r²SCAN gives Y3Sc2Ga3O12 [Ia-3d] (at 300 K) a frequency at which the normalised accumulated lattice thermal conductivity for 100 nm crystallites reaches 50% of 71 1/cm and a frequency at which the normalised accumulated lattice thermal conductivity for 100 nm crystallites reaches 90% of 200 1/cm. r2SCAN + SOC gives electrons in CuP10 [P-1] (remark: The undoped crystal's own electrons and holes change the coefficient by 10 μV/K or more up to 10¹⁸ per cm³ at 900 K, and the second set's often at heavier doping and lower temperature too. Those values hang on the gap, and on giving electrons and holes the same relaxation time. r2SCAN usually makes a gap too narrow. HSE06 gives these bands a gap of 1.67 eV) a thermopower at 300 K for a doping level of 1e+21 cm⁻³ of -39 μV K⁻¹. r²SCAN predicts that Zn3Ba4Si5 [P-6m2] has an elastic tensor component C12 of 33.3 GPa. r²SCAN predicts that a neutral niobium-site vacancy (V_Nb) in Nb4CrS8 [P63/mmc] (site 2b at 0 0 0.25, Nb-rich) (remark: ends as Cr on Nb's site beside a vacancy of Cr) has a formation energy E_f of 4.19 eV. r²SCAN gives recoil-free γ-ray resonance absorption by gold-197 in AuPd2Y [P4/mmm] an Au Mössbauer ΔE_Q of -1.57 mm/s, a principal EFG component V_zz at the Au site of -14.8 ×10²¹ V/m² and a η_Q(Au) of 0.00. HSE06 + SOC gives gallium telluride [R-3m] an intrinsic carrier density at 300 K of 9.6e+12 per cm³. r2SCAN + SOC predicts that CrTi3B4 [Pm] has an orbital moment μ_L of Cr for spins parallel to [1 0 0.87] of -0.006 μ_B. r2SCAN + SOC gives Pt2Rh5Ni2 [C2/m] a Pt orbital moment for magnetization along the b axis of 0.055 μ_B, an orbital moment μ_L of Ni for spins parallel to [1 0 0.83] of 0.050 μ_B and an orbital moment μ_L of Pt for spins parallel to [1 0 0.83] of 0.078 μ_B.